Calculated properties

We ran LAK on r2SCAN geometries on an O atom (bonded to 2 In and 1 Ga; 3.77 Å from the defect) at an O vacancy holding one H (charge +1; as H on metal; the missing O was bonded to 1 In, 1 Ga and 1 Zn; nearest metals Ga at 2.0 Å, In at 2.3 Å, Zn at 2.5 Å, Ga at 2.8 Å and Ga at 3.2 Å) in InGaZnO4 (amorphous) (remark: such values missed their lab check; a learned potential made the glass; the sign means little, as η is near 1) and found that its ¹⁷O quadrupolar coupling constant C_Q is -4.36 MHz.